With r2SCAN, we obtain for AuLaY [Pnma] a mass per unit volume of 8.21 g/cm3, an energy relative to competing phases of 32 meV atom⁻¹, a cohesive energy (E_coh) of 4.46 eV per atom and a N(EF) of 0.98 per eV per atom.
Calculations on Ca3Pb [Pm-3m] with r2SCAN+rVV10 yield a formation enthalpy of -0.49 eV per atom.